DFT results

When aqueous-phase acidic hydrolysis of the silicon–nitrogen bond by H3O⁺ in silicon nitride modeled as the Si(NH2)2(OH)-NHSiH3 cluster (with 1 more explicit water and 1 M etchant, adduct-forming associative path) is calculated with ωB97M-V/C-PCM//B3LYP-D4 (remark: this method missed its lab check; with so few waters the separated reactants lie too high, so the etchant seems too reactive), the Gibbs energy of the third intermediate relative to the separated reactants (adduct, 25 °C) is -87.4 kJ/mol, the Gibbs energy of the fourth transition state relative to the separated reactants (Si-N breaks, 25 °C) is -66.9 kJ/mol and the Gibbs energy of the product complex relative to the separated reactants (25 °C) is -142.1 kJ/mol.
We ran LC-ωPBE-D3(BJ)/SMD//B3LYP-D4 on HF-induced B–O bond rupture in aqueous solution for the borosilicate glass model B(OH)2-OSi(OH)3 (with 1 more explicit water and 1 M etchant, adduct-forming associative path) (remark: this method missed its lab check) and found that its Gibbs energy of the third intermediate relative to the separated reactants (adduct, 25 °C) is 40.7 kJ/mol and its Gibbs energy of the product complex relative to the separated reactants (25 °C) is 16.7 kJ/mol.
We ran r²SCAN-D4/SMD//B3LYP-D4 on the aqueous cleavage of the Si-O bond of SiF-O at a corner of the prism Si6O9, on the edge between its two triangles, whose other corners bear H (a cluster model of SiO2) by water (3 further explicit waters, in pure water, associative path) (remark: this method missed its lab check) and found that its Gibbs energy of the third intermediate relative to the separated reactants (adduct, 25 °C) is 53.5 kJ/mol, its Gibbs energy of the fourth transition state relative to the separated reactants (Si-O breaks, 25 °C) is 56.7 kJ/mol and its Gibbs energy of the product complex relative to the separated reactants (25 °C) is 3.1 kJ/mol.
We ran r²SCAN-D4/SMD//B3LYP-D4 on the Si–N bond-breaking reaction between H2PO4⁻ and a cluster mimicking silicon nitride (Si(NH2)2(OH)-N(SiH3)2) under aqueous conditions (with 3 extra explicit water molecules and 1 M etchant, via an associative route) (remark: this method missed its lab check) and found that its Gibbs energy of the third intermediate relative to the separated reactants (adduct, 25 °C) is 3.8 kJ/mol, its Gibbs energy of the fourth transition state relative to the separated reactants (Si-N breaks, 25 °C) is 6.4 kJ/mol and its Gibbs energy of the product complex relative to the separated reactants (25 °C) is -25.4 kJ/mol.